orthorhombic TaIr (Cmcm); WC (remark: doubtful: it includes the strain energy of another functional's geometry); E − E(P4/mmm) 30.03 meV per atom
rhombohedral ordered Sr₀.₅Ca₀.₅Te (R3̄m); LDA (remark: doubtful: it includes the strain energy of another functional's geometry); E − E(P4/mmm) -16.55 meV per atom
tetragonal Pt₂CuAl (I4/mmm); RPA@r2SCAN; E − E(P4/mmm) -14.26 meV per atom
monoclinic SrTa₂O₆ (C2/m); r2SCAN; E − E(P4/mmm) 30.97 meV per atom
rhombohedral ordered Ba₀.₅Sr₀.₅Te (R3̄m); PBEsol; E − E(P4/mmm) -15.47 meV per atom
tetragonal Mg₃BN₃ (P4/mmm), started as Pmmm; PBEsol; E − E(P4/mmm) 0.00 meV per atom
rhombohedral ordered SrS₀.₅Se₀.₅ (R3m); PBEsol; E − E(P4/mmm) 75.24 meV per atom
Pd2InAl (P63/mmc); HSE06 (remark: doubtful: it includes the strain energy of another functional's geometry); E − E(P4/mmm) 58.98 meV per atom
orthorhombic TaPt (Cmcm); PBEsol; E − E(P4/mmm) 100.4 meV per atom; Poisson's ratio (Hill) 0.390; longitudinal acoustic velocity (polycrystalline average) 4.210 km/s; vt (polycrystal) 1.786 km/s; Debye temperature from elastic constants 237.1 K
TiGa (Amm2); WC (remark: doubtful: it includes the strain energy of another functional's geometry); E − E(P4/mmm) 70.66 meV per atom
orthorhombic RhNiAl₂ (Pmma); vdW-DF3-opt1 (remark: doubtful: it includes the strain energy of another functional's geometry); E − E(P4/mmm) 2.12 meV per atom
orthorhombic RhPt (Pmmn); WC (remark: doubtful: it includes the strain energy of another functional's geometry); E − E(P4/mmm) -2.09 meV per atom
MgZnO2 (R-3m); RPA@r2SCAN; E − E(P4/mmm) 3.54 meV per atom
PtNiCu2 (I4/mmm); HSE06 (remark: doubtful: it includes the strain energy of another functional's geometry); E − E(P4/mmm) 9.49 meV per atom
rhombohedral ordered SrSe₀.₅Te₀.₅ (R3m); r2SCAN; E − E(P4/mmm) 53.16 meV per atom
orthorhombic Ta₃In (Cmmm); HSE06 (remark: doubtful: it includes the strain energy of another functional's geometry); E − E(P4/mmm) 52.08 meV per atom